{"formula": "indium gallium oxide (amorphous, 3 In per 1 Ga)", "case": "In atom (bonded to 5 O; to 6 O without the defect; 3.38 Å from the defect) at interstitial H (charge -1; as H on metal; nearest metals In at 1.7 Å, In at 2.0 Å, In at 3.0 Å, In at 3.3 Å and In at 3.4 Å)", "xc": "LAK on r2SCAN geometries", "remark": "such values missed their lab check, which had only other elements; a learned potential made the glass; usually not the lowest form at this charge", "¹¹⁵In quadrupole coupling C_Q (eQV_zz/h) [MHz]": 267}
{"formula": "indium zinc oxide (amorphous, 2 In per 1 Zn)", "case": "In atom (bonded to 5 O; to 4 O without the defect; 2.87 Å from the defect) at interstitial H (charge +1; as a hydroxyl; nearest metals In at 2.6 Å, In at 2.7 Å, In at 2.8 Å, In at 2.9 Å and In at 3.0 Å)", "xc": "HSE06 on r2SCAN geometries", "remark": "such values missed their lab check, which had only other elements; a learned potential made the glass", "¹¹⁵In quadrupole coupling C_Q (eQV_zz/h) [MHz]": 210}